Q: What does r2SCAN+rVV10 give for Fm-3m Au(111) on Fm-3m K2PtCl6(111)?
A: The shortest interatomic distance across the interface is 2.76 Å and the interface dipole Δ is 0.193 eV.

Q: What does r2SCAN+rVV10 give for CdO(100) [Fm-3m]/SiO2(10-11) [P3_221], lattice match 2?
A: The work of separation is 1.59 J/m^2, the shortest interatomic distance across the interface is 1.64 Å and the interface dipole Δ is -2.29 eV.

Task: estimate the r²SCAN result for ZnGa2GeP4 [I-4].
Answer: formation energy per atom -0.4 eV atom⁻¹

Task: estimate the HSE06 with r2SCAN's spin-orbit shift result for a WTeSe/ZrS2 heterobilayer.
Answer: calculated energy gap of ZrS2 1.98 eV and calculated energy gap of WTeSe 1.49 eV